First-principles data

We ran r2SCAN on Ag7Cu2 (C2/m) and found that its closest atom–atom distance is 2.468 Å. When MgTaIrZn (F-43m) is calculated with PBEsol, the lowest ω_opt(Γ) (< 0 if imaginary) is 112.9 cm⁻¹. When a W-for-vanadium substitution in Ag1 Rb2 Se4 V1 (No. 70) (1/4 substitution) is calculated with rMS-RPBEl, the total spin magnetic moment of the cell is 1 μB and the largest local magnetic moment (spin contribution) is 1.046 μB. We ran LDA on Cl2 Cu1 F1 K1 (100) (No. 140) (d_slab = 7.0 Å) (remark: doubtful: it includes the strain energy of another functional's geometry) and found that its surface energy is 0.39 J/m2. When Sc3HfCu2 (P4/mmm) is calculated with r2SCAN, the unit-cell parameter a is 3.218 Å and the c is 11.03 Å. We ran r2SCAN on Ag1 Au4 (110) (No. 12) (d_slab = 3.4 Å) (remark: doubtful) and found that its work function Φ is 5.02 eV. When Cd1 Hg1 Mg2 Se1 Te3 (No. 6) is calculated with WC (remark: doubtful: it includes the strain energy of another functional's geometry), the ΔH_mix relative to Mg2Cd2SeTe3 (Pm) and Mg2Hg2SeTe3 (Pm) is 0.351 meV per atom. We ran PBEsol on Cu3 P2 Y1 (No. 12) and found that its Debye temperature derived from elastic moduli is 336.3 K. When a neutral Ir vacancy defect (site 1 of 3) in B4 Ca2 Ir5 (No. 69) (44-atom supercell, referenced to the pure elements) is calculated with HSE06 (remark: doubtful: it includes the strain energy of another functional's geometry), the defect formation energy is 3.14 eV. When Cd3 Hg1 S3 Se1 (010) (No. 8) (d_slab = 10.4 Å) is calculated with HSEsol, the VBM depth below vacuum is 6.41 eV. We ran WC on Cd3 S1 Te2 (11-20) (No. 156) (d_slab = 4.4 Å) and found that its computed energy band gap is 2.31 eV. When the (001) facet of ferropseudobrookite (iron dititanate) (d_slab = 15.0 Å) is calculated with r2SCAN+rVV10 (remark: doubtful: it includes the strain energy of another functional's geometry), the surface energy is 1.42 J/m2. When the (001) surface of TaSn (P213) (13.5 Å film) is calculated with PBEsol, the work function Φ is 4.21 eV. When As1 Bi1 Cl2 Te2 (No. 8) is calculated with HSE06+D3, the density ρ is 5.492 g/cm³, the mean distance to the closest neighbouring atom is 2.712 Å, the unit-cell parameter a is 26.74 Å, the b-axis lattice constant is 4.043 Å, the c is 7.069 Å and the ∠(a, c) of the conventional cell is 105.1 °. When a neutral H interstitial in MgZn6O7 (R3) (28-atom cell, from the pure elements) is calculated with vdW-DF2 (remark: doubtful: it includes the strain energy of another functional's geometry), the defect formation energy is 2.16 eV. We ran r2SCAN on a Hg-for-In substitution (11-fold site) in In3 Pt2 (No. 164) (1/18 substitution) and found that its substitution energy E_sub is 0.84 eV. When a W-for-Sc substitution in Pt2 Rh1 Sc1 (No. 123) (1/8 substitution) is calculated with HSE06, the electronic DOS in a window of about ±0.4 eV centered on the Fermi energy is 0.536 states/eV per atom. When Al2 Ga1 Ru12 (No. 87) is calculated with r2SCAN, the density ρ is 10.80 g/cm³, the mean distance to the closest neighbouring atom is 2.646 Å, the unit-cell parameter a is 6.022 Å, the c is 11.33 Å, the average bond length from Ga to its 12 closest atoms is 2.702 Å and the average bond length from Al to its 12 closest atoms is 2.691 Å. When Ag2 Mg1 Se4 Ti1 (100) (No. 82) (d_slab = 14.8 Å) is calculated with HSE06, the computed energy band gap is 1.66 eV. When Pt1 Si2 Zr2 (100) (No. 71) (d_slab = 5.7 Å) is calculated with r2SCAN+SOC (remark: doubtful: it includes the strain energy of another functional's geometry), the surface energy is 2.28 J/m2. When a nanosheet of Ge1 Ni5 S2 (No. 139) (1 layer thick) is calculated with LDA, the electronic DOS in a window of about ±0.2 eV centered on the Fermi energy is 0.628 states/eV per atom. We ran r2SCAN+D4 on ordered Cd0.8Zn0.2Te (100) (No. 82) (d_slab = 10.1 Å) and found that its VBM depth below vacuum is 5.32 eV. We ran HISS on Ag4 Pt5 (No. 139) and found that its electronic DOS in a window of about ±0.2 eV centered on the Fermi energy is 0.311 states/eV per atom. When a slab cut parallel to the (010) plane of Cd1 Hg1 Mg1 S3 (~8 Å thick ({100} of the parent tetragonal lattice)) is calculated with PBEsol+D3, the VBM depth below vacuum is 5.91 eV.